First-principles data

compound  symmetry  theory  remark  formation energy [eV per atom]
ordered AlP0.5As0.5  R3m  DFT-r2SCAN  -  -0.7
cubic KCdF3  Pm-3m  DFT-PBE  -  -2.4
ZnLaYO4  I4mm  DFT-PBE  -  -2.7
WNbCSi  R3m  DFT-PBE  -  -0.2
Sc2InN3  P-3m1  DFT-PBE  doubtful: it includes the strain energy of another functional's geometry  -1.1
AgIn  P-6m2  PET-OMat-S (machine-learned potential)  -  0.0
AlGa2N3  Fmm2  r2SCAN+rVV10  -  -0.6
Pt3CoSiGe3  Pm  DFT-PBE  doubtful: it includes the strain energy of another functional's geometry  -0.5